Calculated properties

formula; system; theory; remark; result
gaseous Ru(chd)(CO); name: carbonyl(1,3-cyclohexadiene)ruthenium; G0W0@ωB97X-D3(BJ)//ωB97X-D3(BJ); not checked against measurements; "BE of occupied level 13 (levels counted from the highest, degeneracies grouped) 15.5 eV; BE of occupied level 14 (levels counted from the highest, degeneracies grouped) 16.5 eV; BE of occupied level 15 (levels counted from the highest, degeneracies grouped) 17.1 eV; BE of occupied level 16 (levels counted from the highest, degeneracies grouped) 17.8 eV; BE of occupied level 17 (levels counted from the highest, degeneracies grouped) 19.7 eV; BE of occupied level 18 (levels counted from the highest, degeneracies grouped) 23.1 eV"
otherwise hydrogen-covered germanium (110) surface; reaction F* + H* → HF(g) (recombinative desorption) at two bonded surface atoms (Ge-F and Ge-H), slab model with a 1.36 nm² lateral cell; RPBE//r²SCAN+rVV10; r2SCAN+rVV10 missed its lab check on barriers; "activation energy Ea 1.97 eV; backward barrier from the adsorbed products 0.84 eV"
silicon (100) surface, initially bare with p(2×2) buckled dimers, with 1.7 × 10¹⁴ I atoms/cm² adsorbed; removal of one surface atom as SiI(g), periodic surface cell, 1.18 nm² in area; RPBE//r²SCAN+rVV10; "not checked against measurements; an upper bound"; energy required for removal at the least strongly held site found, any ligands being taken from the surface 4.88 eV
low quartz (silica); nearest-neighbor F_O–Hf_Si pair, spin-polarized, total moment 1 μB at charge state 0 and 0 μB at charge state -1, not the lowest-energy structure but a metastable one at charge state 0; r²SCAN + one-dimensional multiphonon theory with HSE06 coupling; "one charge is never the lowest (negative U); it has rearranged away from the named sites; one vibration describes it poorly; other routes probably dominate; depends on where the coupling is taken; such values missed their lab check badly, and real capture can be far faster"; direct nonradiative multiphonon hole capture cross section at T = 300 K, initial charge state -1 4.8e-19 cm²